{"compound": "Fr2CoF6", "space_group": "Fm-3m", "method": "r²SCAN+U", "Co 3d PDOS per atom integrated over occupied states": 6.7, "occupied Co 3d band centre relative to the VBM [eV]": -3.44, "F 2p PDOS per atom integrated over occupied states": 5.6, "occupied F 2p band centre relative to the VBM [eV]": -2.01}
{"compound": "rhombohedral BaHf4(PO4)6", "space_group": "No. 148", "method": "DFT (r2SCAN)", "r²SCAN bandgap excluding SOC [eV]": 5.83}
{"compound": "orthorhombic Sn(CH3)2(SCN)2", "space_group": "No. 59", "method": "r²SCAN+rVV10", "formation energy [eV/atom]": -0.01}
{"compound": "rhombohedral BaIrAl2", "space_group": "No. 166", "method": "DFT (r2SCAN)", "plasma energy ħω_p [eV]": 4.78, "square root of the mean-square Fermi velocity [×10⁵ m/s]": 5.77, "electrical resistivity times electron MFP [×10⁻¹⁶ Ω m²]": 14.4, "minimum plasma energy ħω_p [eV]": 1.85, "ħω_p (max) [eV]": 5.70, "resistivity–mean free path product along the best axis [×10⁻¹⁶ Ω m²]": 10.6}
{"compound": "orthorhombic FeNi5Pt6", "space_group": "No. 71", "method": "DFT (r2SCAN)", "electronic density of states at the Fermi level N(EF) [per eV per atom]": 0.89}
{"compound": "orthorhombic BaLa2Cr2TiO9", "space_group": "No. 65", "method": "r²SCAN+SOC", "Cr orbital moment for magnetization along the b axis [μ_B]": -0.023, "Cr orbital moment for magnetization along the c axis [μ_B]": -0.023}
{"compound": "Ru5Ir3", "space_group": "Pmm2", "method": "DFT (r2SCAN)", "compression modulus [GPa]": 356}
{"compound": "monoclinic Rb2Ho2HfS6", "space_group": "No. 12", "method": "r²SCAN+rVV10", "hole effective mass along the b axis [m_e]": 0.54, "effective mass of holes in the a direction [m_e]": 0.58, "effective hole mass along the ab-plane normal [m_e]": 21}